Calculated properties

According to HSE06@PBE, a trigonal ordered AlP₀.₅Sb₀.₅(11-20) slab (P3m1) (8.2 Å thick film) has a calculated band gap of 1.8 eV. According to HSE06@PBE, Cd2SeTe (R3m) has a calculated band gap of 0.9 eV.